r2SCAN meta-GGA predicts that titanium-tungsten-boron metallic glass (64 at.% Ti, 6 at.% W and 30 at.% B) (remark: a learned potential made the glass; the density missed its lab check) has a Young's modulus of 157.763 GPa, a mean coordination by solid-angle shells of 11.657 and a mean bond length by solid-angle shells of 2.665 Å. r2SCAN meta-GGA predicts that amorphous iron-silicon-phosphorus (59 at.% Fe, 20 at.% Si and 21 at.% P) (remark: a learned potential made the glass) has a Young's modulus of 151.499 GPa. r2SCAN meta-GGA predicts that tungsten-titanium-aluminum metallic glass (63 at.% W, 19 at.% Ti and 18 at.% Al) (remark: a learned potential made the glass; the density missed its lab check) has a Young's modulus of 147.664 GPa. r2SCAN meta-GGA predicts that amorphous Zr51Mo35Ni14 (remark: a learned potential made the glass) has a Young's modulus of 74.026 GPa.